DFT results

| crystal | system | functional | remark | energy barrier measured from the isolated adsorbed reactants [eV] |
|---|---|---|---|---|
| reaction of adsorbed Al(CH₃)₃Cl with adsorbed NiCl to form adsorbed Al(CH₃)₂Cl and Ni(CH₃)Cl on Ni(111) | - | RPBE//rev-vdW-DF2 | a bond is so stretched that an adsorbate may be little more than its pieces; the path may rise further; the path may not begin at the reactant's pose; only an estimate, as no saddle converged | 0.36 |
| reaction Ru(PhEt)(chd)* + O* → Ru(cyclo[CH2CHCHCHCHCH])(PhEt)* + OH* on Ru(10-11) | PhEt: ethylbenzene, chd: 1,3-cyclohexadiene | r2SCAN+rVV10//rev-vdW-DF2 | the same calculation in rev-vdW-DF2 missed its lab check; an adsorbed state has a lower form, perhaps behind a barrier; a lower path, on which other bonds change too, may exist | 2.17 |
| the reaction MoH2Cp2* + H* → MoHCp2* + H2* on Mo(321) precovered with 10.8 H per nm² | 1.67 nm² cell | optB88-vdW//rev-vdW-DF2 | the same calculation in rev-vdW-DF2 missed its lab check on clean surfaces' barriers; an adsorbate's ring lies on the surface, and has nearly left its metal; the barrier may be too high, as the path starts above the reactants' lowest state | 2.16 |
| elementary step CH₃O* + NH₃* → CH₃OH* + NH₂* on Hf/N-terminated HfN(100) | - | rev-vdW-DF2 | this method missed its lab check; a lower minimum lies just before the saddle | 1.03 |
| boron-assisted abstraction RhCl(CO)₂* + B* → Rh(CO)₂* + BCl* on Rh(211) precovered with 10.3 B per nm² | surface cell area 1.07 nm² | rev-vdW-DF2 | this method missed its lab check on clean surfaces' barriers; it may split as it lands; the surface itself rearranges | 1.00 |
| IrF₂* + H* → IrF* + HF* on Ir(100) | - | RPBE//rev-vdW-DF2 | - | 0.53 |
| the reaction Ni(iPr-amd)* + H* → Ni* + HiPr-amd* on Al-terminated Ni2Al3(10-11) | HiPr-amd: N,N'-diisopropylacetamidine, iPr-amd: N,N'-diisopropylacetamidinate | RPBE//rev-vdW-DF2 | - | 1.80 |